Measurements on MgF2 (Pbcn) find a bulk modulus of 69 GPa (α-PbO2 type). Calculations on alpha-PbO2-type MgF2 with CHGNet 0.3.0 (machine-learned potential) yield a bulk modulus of 84 GPa.
Calculations on NbRh3 in Pm-3m with PBE yield a bulk modulus of 253 GPa.